First-principles data

- (110)-oriented zinc-blende aluminium phosphide surface [F-43m], film thickness 11.7 Å: PBE ionisation energy 5.7 eV
- (010)-oriented Ga3P2As surface [Cm], film thickness 5.8 Å: PBEsol ionisation energy 5.3 eV
- Ga2AlSb3 [Imm2], (100) surface, 4.3 Å film: PBEsol+D3(BJ) ionisation energy 4.8 eV
- (110)-oriented zinc-blende boron monophosphide surface, film thickness 7.9 Å: HSE06 ionisation energy 6.2 eV
- InGa2As3 [Imm2], (010) surface, 18.7 Å film: r2SCAN ionisation energy 5.1 eV
- (010)-oriented In3P2Sb surface [Imm2], film thickness 19.3 Å: PBE ionisation energy 4.6 eV
- (11-20)-oriented ordered Mg0.25Cd0.5Zn0.25S surface [P3m1], film thickness 10.0 Å: PBEsol ionisation energy 6.0 eV
- (10-10)-oriented wurtzite zinc telluride surface [P6_3mc], film thickness 14.8 Å: PBEsol ionisation energy 5.1 eV [expt.: ZnTe (cubic): ionisation energy 5.76 eV (298 K, photoelectric threshold)]
- (0001)-oriented beta-trisilicon tetranitride surface, film thickness 4.4 Å: PBE+D3 ionisation energy 5.7 eV
- bismuth oxyselenide (Bi2O2Se) [I4/mmm], (101) facet, film thickness 3.7 Å: PW91 ionisation energy 4.8 eV [expt.: Bi2O2Se (I4/mmm): ionisation energy 5.1 eV (n-type, valence band level)]
- CdNiCl4 [C2/m], sheet, 1 layer: LDA ionisation energy 6.6 eV
- muriate of potash (KCl), (001) thin film, approximately 12 Å thick, with Tl on the outermost K sites: PBEsol ionisation energy 5.3 eV